Within PET-OMat-S+D3(BJ) (machine-learned potential), MgHgZn2Te2Se2 (C2) is found to have a volume of 27.9 Å³/atom.